We ran r²SCAN+rVV10 on single Ca adatom on a free-standing pristine 1T-HfS2 monolayer (at its adsorption site) (remark: the spin state depends on the k-mesh) and found that its atomic moment of calcium by Hirshfeld analysis is 0.03 Bohr magnetons and its total magnetic moment is 2 Bohr magnetons.